* orthorhombic SrSiO<sub>3</sub> (space group Pna2<sub>1</sub>): r2SCAN shifted to the HSE06 gap onset of direct absorption at 1 per μm 6.88 eV, theoretical onset above band gap 0.82 eV, onset of direct absorption at 10 per μm 7.70 eV, direct absorption at 589 nm 0.00 per μm, efficiency of an ideal solar cell 0.5 μm thick by direct absorption 0.0 %
* rhombohedral Tl<sub>2</sub>MgC<sub>2</sub>O<sub>6</sub> (space group R-3): r2SCAN+rVV10 shifted to the HSE06 gap onset of direct absorption at 1 per μm 4.52 eV, theoretical onset above band gap 0.94 eV, onset of direct absorption at 10 per μm 4.56 eV, direct absorption at 589 nm 0.00 per μm, efficiency of an ideal solar cell 0.5 μm thick by direct absorption 0.0 %
* BiMgS2Cl (space group C2/m): r2SCAN shifted to the HSE06 gap onset of direct absorption at 1 per μm 3.32 eV, theoretical onset above band gap 0.26 eV, onset of direct absorption at 10 per μm 3.56 eV, direct absorption at 589 nm 0.00 per μm, efficiency of an ideal solar cell 0.5 μm thick by direct absorption 1.9 %
* CsNaZrCl6 (space group P-31c): r2SCAN+rVV10 shifted to the HSE06 gap onset of direct absorption at 1 per μm 5.23 eV, theoretical onset above band gap 0.03 eV, onset of direct absorption at 10 per μm 5.37 eV, direct absorption at 589 nm 0.00 per μm, efficiency of an ideal solar cell 0.5 μm thick by direct absorption 0.0 %
* Ge2ON2 (space group Cc): r2SCAN shifted to the HSE06 gap onset of direct absorption at 1 per μm 4.75 eV, theoretical onset above band gap 0.50 eV, onset of direct absorption at 10 per μm 5.57 eV, direct absorption at 589 nm 0.00 per μm, efficiency of an ideal solar cell 0.5 μm thick by direct absorption 0.0 %
* orthorhombic Pa<sub>2</sub>BiPmO<sub>8</sub> (space group Pmmm): r2SCAN shifted to the HSE06 gap (remark: 4f levels left out) onset of direct absorption at 1 per μm 3.65 eV, theoretical onset above band gap 0.51 eV, onset of direct absorption at 10 per μm 4.21 eV, direct absorption at 589 nm 0.00 per μm, efficiency of an ideal solar cell 0.5 μm thick by direct absorption 1.0 %
* Nd2SiO5 (space group P21/c): r2SCAN shifted to the HSE06 gap (remark: 4f levels left out) onset of direct absorption at 1 per μm 6.56 eV, theoretical onset above band gap 0.18 eV, onset of direct absorption at 10 per μm 6.79 eV, direct absorption at 589 nm 0.00 per μm, efficiency of an ideal solar cell 0.5 μm thick by direct absorption 0.0 %
* orthorhombic PtSrO<sub>3</sub> (space group Cmcm): r2SCAN shifted to the HSE06 gap onset of direct absorption at 1 per μm 2.95 eV, theoretical onset above band gap 0.14 eV, onset of direct absorption at 10 per μm 3.66 eV, direct absorption at 589 nm 0.00 per μm, efficiency of an ideal solar cell 0.5 μm thick by direct absorption 5.1 %
* triclinic Rb<sub>2</sub>Mg(H<sub>2</sub>P<sub>2</sub>O<sub>7</sub>)<sub>2</sub>·2H<sub>2</sub>O (space group P-1): r2SCAN shifted to the HSE06 gap onset of direct absorption at 1 per μm 8.20 eV, theoretical onset above band gap 0.91 eV, onset of direct absorption at 10 per μm 9.18 eV, direct absorption at 589 nm 0.00 per μm, efficiency of an ideal solar cell 0.5 μm thick by direct absorption 0.0 %
* trigonal SnAlO<sub>3</sub> (space group P-31m): r2SCAN shifted to the HSE06 gap onset of direct absorption at 1 per μm 3.49 eV, theoretical onset above band gap 0.02 eV, onset of direct absorption at 10 per μm 4.36 eV, direct absorption at 589 nm 0.00 per μm, efficiency of an ideal solar cell 0.5 μm thick by direct absorption 1.3 %
* CeAc2UO8 (space group P2/m): r2SCAN shifted to the HSE06 gap onset of direct absorption at 1 per μm 3.37 eV, theoretical onset above band gap 0.28 eV, onset of direct absorption at 10 per μm 3.65 eV, direct absorption at 589 nm 0.00 per μm, efficiency of an ideal solar cell 0.5 μm thick by direct absorption 1.7 %
* trigonal BiCsGeCl<sub>6</sub> (space group P312): r2SCAN+rVV10 shifted to the HSE06 gap onset of direct absorption at 1 per μm 4.21 eV, theoretical onset above band gap 0.19 eV, onset of direct absorption at 10 per μm 4.40 eV, direct absorption at 589 nm 0.00 per μm, efficiency of an ideal solar cell 0.5 μm thick by direct absorption 0.0 %
* Rb3(AsF6)Cl2 (space group C2/m): r2SCAN shifted to the HSE06 gap onset of direct absorption at 1 per μm 5.15 eV, theoretical onset above band gap 0.19 eV, onset of direct absorption at 10 per μm 8.19 eV, direct absorption at 589 nm 0.00 per μm, efficiency of an ideal solar cell 0.5 μm thick by direct absorption 0.0 %
* CuMgCoF6 (space group C2/c): r2SCAN+U shifted to the HSE06 gap onset of direct absorption at 1 per μm 4.04 eV, theoretical onset above band gap 0.79 eV, onset of direct absorption at 10 per μm 4.14 eV, direct absorption at 589 nm 0.00 per μm, efficiency of an ideal solar cell 0.5 μm thick by direct absorption 0.0 %
* monoclinic Lu<sub>2</sub>Na<sub>2</sub>B<sub>2</sub>TeO<sub>10</sub> (space group P2<sub>1</sub>/c): r2SCAN shifted to the HSE06 gap onset of direct absorption at 1 per μm 5.48 eV, theoretical onset above band gap 0.45 eV, onset of direct absorption at 10 per μm 5.88 eV, direct absorption at 589 nm 0.00 per μm, efficiency of an ideal solar cell 0.5 μm thick by direct absorption 0.0 %
* trigonal Nb<sub>2</sub>Tl<sub>4</sub>O<sub>7</sub> (space group P-3m1): r2SCAN+rVV10 shifted to the HSE06 gap onset of direct absorption at 1 per μm 3.93 eV, theoretical onset above band gap 0.89 eV, onset of direct absorption at 10 per μm 4.20 eV, direct absorption at 589 nm 0.00 per μm, efficiency of an ideal solar cell 0.5 μm thick by direct absorption 0.3 %
* monoclinic VNaF<sub>6</sub> (space group C2/m): r2SCAN shifted to the HSE06 gap onset of direct absorption at 1 per μm 5.22 eV, theoretical onset above band gap 0.11 eV, onset of direct absorption at 10 per μm 5.65 eV, direct absorption at 589 nm 0.00 per μm, efficiency of an ideal solar cell 0.5 μm thick by direct absorption 0.0 %
* La4Ti3O12 (space group P-1): r2SCAN shifted to the HSE06 gap onset of direct absorption at 1 per μm 4.04 eV, theoretical onset above band gap 0.60 eV, onset of direct absorption at 10 per μm 4.34 eV, direct absorption at 589 nm 0.00 per μm, efficiency of an ideal solar cell 0.5 μm thick by direct absorption 0.2 %
* triclinic C<sub>14</sub>H<sub>16</sub>FN<sub>5</sub>O<sub>3</sub> (space group P-1): r2SCAN+rVV10 shifted to the HSE06 gap onset of direct absorption at 1 per μm 3.30 eV, theoretical onset above band gap 0.05 eV, onset of direct absorption at 10 per μm 3.50 eV, direct absorption at 589 nm 0.00 per μm, efficiency of an ideal solar cell 0.5 μm thick by direct absorption 2.2 %
* CsBiZnF6 (space group P-31c): r2SCAN shifted to the HSE06 gap onset of direct absorption at 1 per μm 6.25 eV, theoretical onset above band gap 0.29 eV, onset of direct absorption at 10 per μm 6.48 eV, direct absorption at 589 nm 0.00 per μm, efficiency of an ideal solar cell 0.5 μm thick by direct absorption 0.0 %
* triclinic C<sub>4</sub>H<sub>7</sub>ONICl (space group P-1): r2SCAN+rVV10 shifted to the HSE06 gap onset of direct absorption at 1 per μm 3.92 eV, theoretical onset above band gap 0.03 eV, onset of direct absorption at 10 per μm 5.24 eV, direct absorption at 589 nm 0.00 per μm, efficiency of an ideal solar cell 0.5 μm thick by direct absorption 0.1 %
* orthorhombic W<sub>2</sub>BiEuO<sub>9</sub> (space group Pnma): r2SCAN shifted to the HSE06 gap onset of direct absorption at 1 per μm 2.84 eV, theoretical onset above band gap 0.05 eV, onset of direct absorption at 10 per μm 6.46 eV, direct absorption at 589 nm 0.00 per μm, efficiency of an ideal solar cell 0.5 μm thick by direct absorption 5.6 %
* monoclinic CaYbCN<sub>2</sub>I<sub>2</sub> (space group Cm): r2SCAN+rVV10 shifted to the HSE06 gap onset of direct absorption at 1 per μm 3.13 eV, theoretical onset above band gap 0.06 eV, onset of direct absorption at 10 per μm 3.37 eV, direct absorption at 589 nm 0.00 per μm, efficiency of an ideal solar cell 0.5 μm thick by direct absorption 3.3 %
* ZrTeO5 (space group C2/c): r2SCAN shifted to the HSE06 gap onset of direct absorption at 1 per μm 5.07 eV, theoretical onset above band gap 1.39 eV, onset of direct absorption at 10 per μm 5.68 eV, direct absorption at 589 nm 0.00 per μm, efficiency of an ideal solar cell 0.5 μm thick by direct absorption 0.0 %